First-principles data

According to r2SCAN, a Ga atom (bonded to 4 O; 3.79 Å from the defect) at an O vacancy (charge +2; the missing O was bonded to 3 Ga; nearest metals Ga at 2.0 Å, Ga at 2.1 Å, Ga at 2.2 Å, Ga at 2.9 Å and Ga at 3.5 Å) in amorphous mixed oxide of indium, gallium and zinc in the atomic proportions 1:4:1 (remark: not checked against measurements; a learned potential made the glass; includes a lasting rearrangement of the glass; without the cell's charged background, about 0.2 eV higher per unit of positive charge; with the core hole its sign may differ) has an initial-state Ga 1s binding-energy shift (relative to its element's mean in the defect-free film) of 0.17 eV and an initial-state Ga 1s binding-energy shift (relative to the same atom without the defect) of 0.16 eV. According to r2SCAN + T-matrix and Boltzmann transport, Fe on Zn's site in ZnInGaO4 (space group R3m) (ordered model, charge +1, 5 unpaired electrons, no free-carrier scattering, 1e20 defects/cm³) (remark: this method missed its lab check on dopants that give free carriers; leaves out scattering by the defect's spin or reorientation; the real, disordered material conducts heat much less well) has a mean phonon-defect scattering rate from the mass change alone (0.5 THz) of 0.00011 ns⁻¹, a mean phonon-defect scattering rate from the mass change alone (1 THz) of 0.0019 ns⁻¹, a mean phonon-defect scattering rate from the mass change alone (1.5 THz) of 0.010 ns⁻¹, a mean phonon-defect scattering rate from the mass change alone (2 THz) of 0.044 ns⁻¹, a mean phonon-defect scattering rate from the mass change alone (3 THz) of 0.64 ns⁻¹ and a mean phonon-defect scattering rate from the mass change alone (4 THz) of 2.2 ns⁻¹.